Calculated properties

r²SCAN predicts that a (102)-oriented surface of MnNi2 in #139 has a WF of 4.6 eV.

r²SCAN predicts that a (103)-oriented surface of YThCrCoSi4 in #59 has a WF of 3.6 eV.

r²SCAN gives a (111)-oriented surface of tetragonal pentavanadium trisilicide a WF of 4.4 eV.

r²SCAN gives a (10-10)-oriented surface of Hf2ZrNi9 in #194 (without spin polarization) a WF of 4.2 eV.